r²SCAN predicts that anatase TiO2 (I41/amd) with H at 0.781% of the O positions and a dopant density of 4.6 × 10²⁰ /cm³ (without spin-orbit coupling, periodic arrangement of neutral dopant atoms, undoped bulk r2SCAN cell dimensions) (remark: not checked against measurements) has an EF − EC (undoped host with the same number of electrons in jellium) of 0.212 eV.

DD-r²SCAN predicts that Co on La's site in hexagonal La2O3 [P-3m1] (net spin 4 μB at charge 0 and 3 μB at charge -1) (remark: such values missed their lab check) has an emission linewidth at 0 K for electron capture by the 0 charge state of 0.58 eV.

r²SCAN predicts that the Sc_Ga-Sc_Ga associate in α-gallium(III) nitride (charge state 0) has a Bader partial charge q on one nitrogen atom lying 1.2 Å from the defect center of -1.71 e, a Bader partial charge q on one nitrogen atom lying 2.2 Å from the defect center of -1.68 e, an average Bader charge of 2 N atoms 2.6 Å from the defect center of -1.67 e, a Bader partial charge q on one gallium atom lying 2.8 Å from the defect center of 1.61 e, an average Bader charge of 2 N atoms 3.2 Å from the defect center of -1.67 e and a Bader partial charge q on one nitrogen atom lying 3.5 Å from the defect center of -1.67 e.

harmonic transition-state theory on r²SCAN+rVV10//rev-vdW-DF2 predicts that cleavage of AlH(CH3)2* into Al(CH3)2* + H* on an Al3Ti(110) slab terminated by Al and pre-covered by 3.6 N(CH3)2 per nm² (1.4 nm² surface supercell) (remark: the same calculation in rev-vdW-DF2 missed its lab check on clean surfaces' barriers; the layer rearranges into a higher form than its reference, and a lower one may exist; an adsorbed state may be short-lived; it may split as it lands; only an estimate, as no saddle converged) has a log10 k_fwd (s⁻¹) at 200 °C of 12.5, a log10 k_fwd (s⁻¹) at 300 °C of 12.4 and a log10 k_fwd (s⁻¹) at 400 °C of 12.4.

r²SCAN+rVV10 predicts that the band of the Si-O stretch of OH bonded to Si (2 modes per cell) at the reacting site after the step O-MoCl4* + H2O → O-MoCl3(OH)* + HCl (earlier: MoCl5 binds at O-H and loses Cl as HCl) on α-cristobalite SiO2(101) slab bearing 4.9 single silanols (≡Si-OH) per square nanometer of surface (1.6 nm² supercell) (remark: the product may have lower forms) has a mean length of the bonds involved in the stretch of 1.631 Å, a longitudinal Cartesian force constant between the bonded atoms of 25.5 eV/Å² and a contrib. of named motion to band of 70 %.

RPBE ΔSCF on r²SCAN+rVV10 geometries gives a surface O atom (bonded to 3 Mo, and to Zr of the adsorbate; 0.2 Å above the adsorbate-free surface's top heavy atom; one of 2 alike) beside reacted Zr(NEtMe)4 (split into C9H24N3Zr (on Mo and O) and C3H8N (on Mo)) on 0.5 ML O(3-fold hollow)/Mo(110)-(2×1) (adsorbate coverage of 0.55 per nm²) (remark: its lab check passed, but had no case like this; other products may be lower) an O 1s binding energy (referenced to the Fermi level, calibrated to one measured line) of 530.50 eV.

r²SCAN gives polar orthorhombic Hf0.5Zr0.5O2 (space group Pca2_1) with 3.12% of the cations replaced by Y and 1.56% of the anions replaced by F (zero stress, single Zr16Hf15YO63F SQS cell, homogeneous polarization switching with polar and spacer layers interchanged) (remark: not checked against measurements; another path to the same state is lower) a polarization reversal barrier of 73.0 meV per formula unit.

TASK predicts that a near-interface Si vacancy, ZrO2/SiO2 on (001) Si (on the Si side, 7.2 Å from interface 1 (SiO2 on the top (001) face of Si), site with 4 Si nearest neighbors) (remark: one site in one model; a nearby site is lower; a lower state of another sort isn't counted; the defect moves or rebonds away from this site; the same calculation in HSE06 missed its lab check) has a 0/-1 CTL with respect to the VBM of Si of 0.40 eV.

r²SCAN with a full core hole predicts that an O atom (neighbours Ga at 1.88 Å (which has 5 O), Ga at 1.89 Å (4 O), Zn at 2.10 Å (4 O), Zn at 2.12 Å (6 O)) in amorphous oxide with a metal composition of In:Ga:Zn = 2:3:1 (defect-free, melt-quenched sample 1, broadened by 1 eV, energy scale aligned to the experimental peak of ZnO) (remark: not checked against measurements; a learned potential made the glass) has a maximum cross-section σ_max of the 1st of 4 O K-edge absorption peaks of 0.92 Mb, an oxygen K-edge photoabsorption cross section at peak 2 of 4 of 0.79 Mb, an oxygen K-edge X-ray absorption cross section at peak 3 of 4 of 0.97 Mb and an O K-edge absorption cross section at the 4th of 4 peaks of 0.41 Mb.

r²SCAN gives C on O's site with added H near the interface of amorphous SiO2 on amorphous InGaZnO4 (4.0 Å into the amorphous InGaZnO4 from interface 1) (remark: one site in one model; shallow levels aren't counted; the passivant doesn't stay bonded at the defect; includes a wider rearrangement of the stack) a thermodynamically stable charge state for all Fermi levels in the gap of amorphous InGaZnO4 of 7 e.

HSE predicts that the Mg_Al-H_i associate in alpha-aluminum oxide (N↑ − N↓ equivalent to 1 μB at q = +1 and 0 μB at q = 0, higher-lying local minimum at q = +1) (remark: one charge is never the lowest (negative U); such energies were too low in their lab check) has a vertical emission energy for radiative capture of an electron by the defect in charge state +1 of 6.16 eV and a vertical photoionization energy for hole emission from charge state +1 of 1.96 eV.

optB88-vdW//rev-vdW-DF2 gives the reaction SiH(CH3)3* → SiH(CH3)2* + CH3* on Ir(111) precovered with 7.8 CH3 per nm² (1.03 nm² cell) (remark: the same calculation in rev-vdW-DF2 missed its lab check on clean surfaces' barriers; only an estimate, as no saddle converged) an activation barrier relative to the adsorbed reactant of 2.96 eV, an apparent activation energy relative to the gas-phase reactant of 2.53 eV and a TS energy shift, covered minus clean surface, gas-referenced of 2.01 eV.

DD-r²SCAN gives Au on Zn's site in wurtzite ZnO [P63mc] (in its lowest form at each charge) (remark: not checked against measurements) an Ω_rel at q = 0 of 7.0 Å^3, a slope of the defect formation energy versus biaxial strain in the (001) plane (tensile positive) for charge state 0 of -131 meV/%, a dE_f/dε for uniaxial stress ∥ [100] (ε > 0 in tension, q = 0, min. over orientations) of -72 meV/% and a strain derivative of the defect formation energy for uniaxial stress along [100] (tensile strain positive), charge state 0, maximum over defect orientations of -18 meV/%.

LAK ΔSCF on r²SCAN geometries gives the O atom (of those within 4 Å) whose 1s level changes most at an O vacancy holding one H (charge +1) in amorphous oxide of Ga and Zn in the atomic ratio 1:2 (remark: not checked against measurements; a learned potential made the glass; without the cell's charged background, about 0.2 eV higher per unit of positive charge; some sites include a lasting rearrangement of the glass) a ΔEB(O 1s) relative to the O average in the defect-free film (mean of 21 sites) of 0.20 eV, a minimum ΔEB(O 1s) over 21 sites, referenced to the mean for O in the defect-free film of -0.63 eV, a highest O 1s core-level shift among 21 sites, relative to the mean O 1s binding energy of the defect-free film of 0.94 eV, an average O 1s binding energy of the 5 sites bonded to 1 Ga and 2 Zn minus the average for O in the defect-free film of -0.02 eV and an average O 1s binding energy of the 10 sites bonded to 1 Ga and 3 Zn minus the average for O in the defect-free film of 0.22 eV.

TASK gives O_i near the a-HfO2/a-SiO2 interface (1.0 Å into amorphous HfO2 from interface 2, bonded to 2 Hf + 1 O at charge +2 and to 2 Hf + 1 Si at charge -2) (remark: one site in one model; shallow levels aren't counted; the defect moves or rebonds away from this site) a stable charge state at the VBM of amorphous HfO2 of 2 e and a stable charge state with the Fermi level at the conduction band minimum of a-HfO2 of -2 e.

transition-state theory on PBEsol with r²SCAN+rVV10's prefactor predicts that Co on Ta(110)-supported pseudomorphic bilayer Nb (one adatom) (remark: not checked against measurements; functionals disagree on its spin; the added element's arrangement is assumed) has a jump rate per path along the easiest diffusion direction at 25 °C of 51000 s⁻¹, a jump rate per path along the easiest diffusion direction at 100 °C of 1.7e+06 s⁻¹, a jump rate per path along the easiest diffusion direction at 250 °C of 8.9e+07 s⁻¹ and a jump rate per path along the easiest diffusion direction at 400 °C of 8.1e+08 s⁻¹.

HSE06 ΔSCF on r²SCAN geometries predicts that an O atom (neighbours Ga at 1.87 Å (which has 4 O), Ga at 1.88 Å (5 O), Ga at 1.98 Å (4 O); 2.66 Å from the defect) at interstitial H (charge -1; as H on metal; nearest metals Ga at 1.5 Å, Ga at 2.4 Å, Ga at 2.6 Å, Ga at 3.0 Å and Ga at 3.1 Å) in amorphous oxide of Ga and Zn in the atomic ratio 5:1 (remark: not checked against measurements; a learned potential made the glass; usually not the lowest form at this charge; without the cell's charged background, about 0.2 eV higher per unit of positive charge) has an O 1s core-level binding energy shift relative to the O average in the defect-free film of -0.61 eV.

GGA-PBEsol predicts that a single Pt adatom on 4H-SiC(0001), with one H on each top Si atom (remark: the same calculation in r2SCAN+rVV10 missed its lab check on barriers; it has partly or wholly broken a bond of the surface) has a hopping barrier along the easiest diffusion direction of 0.320 eV.

PBEsol on rescaled r²SCAN geometries gives cleavage along the (001) plane of orthorhombic palladium monosilicide (PdSi) [No. 62] (MnP type, b < a < c, stepped cleavage in a 6.56 × 6.56 Å cell at 116°) (remark: not checked against measurements) a relaxed work of separation W_sep for the lowest-energy structure found with r2SCAN (both surfaces combined) of 3.03 J m-2.

RPBE//r²SCAN+rVV10 gives the etch step (*Si)(*SiH)2Si• + C2F6(g) → (*Si)(*SiH)2SiF + CF3(CF2)(g) (the dangling bond taking F from C2F6) on H-Si(110) surface with each top Si atom singly terminated (1.25 nm² supercell) (remark: not checked against measurements) an adsorption energy E_ads before reaction (negative = exothermic) of 0.05 eV, a ΔE (separated reactants → separated products) of -0.47 eV, an energy of the adsorbed products relative to the separated reactants of -0.36 eV and an energy required to desorb the volatile reaction product of -0.11 eV.

GGA-PBEsol gives the band of the symmetric C-H stretch of CH3 bonded to S (one mode per cell) at the reacting site after the step OH* + MeSO3H → O3SMe* + H2O on hydroxylated monoclinic HfO2(-111), with 2.3 terminal OH and 2.3 bridging OH per nm² (1.3 nm² cell) (remark: not checked against measurements; the product may have lower forms; rough, from few k-points) an in-plane IR intensity per cell (x + y) of 0.6 km/mol.

r²SCAN predicts that an O atom (bonded to 3 In and 1 Ga; 3.44 Å from the defect) at interstitial H (charge +1; as a hydroxyl; nearest metals Ga at 2.4 Å, Ga at 2.5 Å, In at 2.6 Å, In at 2.6 Å and In at 2.7 Å) in amorphous In-Ga oxide (In:Ga = 1:1) (remark: not checked against measurements; a learned potential made the glass; without the cell's charged background, about 0.2 eV higher per unit of positive charge; with the core hole its sign may differ) has a ΔEB(O 1s, initial state) with respect to the pristine-film O average of -0.26 eV and an initial-state O 1s core-level shift (CLS) from the same atom's binding energy in the pristine structure of 0.00 eV.

HSE06 ΔSCF on r²SCAN+rVV10 geometries predicts that a surface Zn atom (bonded to 3 S, and to O of the adsorbate; 0.3 Å below the adsorbate-free surface's top heavy atom) beside intact adsorbed acetylacetone (enol) on bare zinc-blende ZnS(110) (coverage 0.82 per nm²) (remark: its lab check passed, but had no case like this) has a Zn 2p3/2 core-level shift with respect to the substrate line of -0.06 eV.

RPBE//rev-vdW-DF2 predicts that an adlayer of atomic Al on Al/Cu-terminated θ-CuAl2(101) (1.41 nm² cell) (remark: not checked against measurements; at best metastable in rev-vdW-DF2) has an adsorbate formation energy averaged over the layer, 17.1 nm⁻², taking Al(s) as the zero of energy for Al of 0.05 eV.

r²SCAN predicts that the Mg_Si-Mg_Si associate in beta-silicon nitride (charge -2, atom: Mg with 4 N at 1.92 to 2.04 Å, part of the defect) has a net Bader charge on Mg in the ground state of 1.61 e.

HSE06 ΔSCF on r²SCAN geometries gives the F_O-Y_Zr associate in ordered Hf0.5Zr0.5O2 [No. 7] (polar orthorhombic phase, Hf and Zr in alternate (001) planes, charge -2, on the O site with 2 Zr at 2.04 to 2.16 Å and 1 Hf at 2.13 Å, atom: F with 1 Hf at 2.10 Å, 1 Y at 2.19 Å, 1 Zr at 2.32 Å and 5 O at 2.46 to 2.69 Å, part of the defect) (remark: such values missed their lab check, which had only other elements) a F 1s binding energy minus that of fluorine substituting for oxygen in charge state +1 of -0.89 eV.

B3LYP-D4/C-PCM gives the first transition state in the aqueous cleavage of the Ge-O bond of Ge(OH)3-OGe(OH)3 (a cluster model of GeO2) by F⁻ (no further explicit waters, etchant at 1 mol/L, associative path; at this point: Ge-F forms) a distance between the central Ge and the leaving O of 1.783 Å, an imag. freq. (abs. value) of 121 cm-1, a length of the forming Ge–F bond of 2.477 Å and an angle between the forming bond and the leaving-group bond of 86 °.

HSE predicts that the Ti_Al-Zr_Al associate in 2H-aluminum nitride (charge +1, spin 1/2, about Cs symmetry, nucleus: Zr with 5 N at 2.03 to 2.87 Å, part of the defect, 3.12 Å from the atom with the most spin) has a local spin population from Voronoi analysis of 0.044 electrons, a spin-up minus spin-down s occupation in the atom's PAW sphere of 0.002 electrons and a d contribution to the site's PAW-sphere spin magnetisation of 0.029 electrons.

binary-encounter-Bethe (BEB) theory on G0W0 levels//ωB97X-D3(BJ) gives gaseous AsOF (name: fluorooxoarsenic) (remark: not checked against measurements) an electron-impact total ionization cross section (TICS) at 100 eV of 5.90 Å², an electron-impact total ionization cross section (TICS) at 200 eV of 5.04 Å², an electron-impact total ionization cross section (TICS) at 500 eV of 3.14 Å² and an electron-impact total ionization cross section (TICS) at 1000 eV of 1.95 Å².

r²SCAN predicts that O vacancy close to the GaN(0001)/HfO2 interface (1.9 Å inside the a-HfO2 layer, measured from interface 2 with the N-face (000-1) of GaN, site bonded to 2 Hf atoms) (remark: one site in one model; one charge is only metastable; the glass itself may hold the carrier; the same calculation in HSE06 missed its lab check) has a (+1/0) charge transition level above the VBM of GaN of 2.80 eV, a (0/-1) charge transition level above the VBM of GaN of 2.81 eV and a (-1/-2) charge transition level above the VBM of GaN of 3.26 eV.

PBEsol ΔSCF on r²SCAN+rVV10 geometries predicts that a Cl atom (bonded to Zr of the surface) of reacted SiMe3Cl (split into C3H9Si (on O) and Cl (on Zr)) on fluorinated m-ZrO2(001) with 7.5 bridging F/nm² (adsorbate coverage of 0.93 per nm²) (remark: its lab check passed, but had no case like this; other products may be lower) has a Cl 2p3/2 binding energy (referenced to the vacuum level of the adsorbate-free surface, calibrated to one measured line) of 203.49 eV.

PBE0-D3(BJ)/SMD//B3LYP-D4 gives the aqueous oxidation of the Si-Si bond of Si(NH2)3-SiH3 (a cluster model of silicon-rich nitride) by HO2⁻ (1 M etchant, +3 explicit H2O, multi-step oxidation) (remark: this method missed its lab check) an overall free-energy barrier ΔG‡ (25 °C, largest climb from the reactants or any earlier minimum) of 41.3 kJ/mol and a log10 k (Eyring, per bond, k in s⁻¹, 25 °C, 1 M etchant) of 5.6.